Mo₈Ta in I4/mmm | r2SCAN | theoretical band gap: 0.0 eV
InBiO₄ in P2/c | HSE06 | theoretical least direct gap: 1.11 eV
LaBaO in P4/nmm | PBEsol | mean surface energy of the equilibrium shape: 0.47 J/m² | flatness of the equilibrium shape: 1.223 | elongation of the equilibrium shape: 1 | sphericity of the equilibrium shape: 0.92 | formation energy of a 5 nm particle: -1.712 eV per atom
Hg5SeS4 in R3m, (11-23) surface | r2SCAN+rVV10 | surface energy: 0.4 J/m2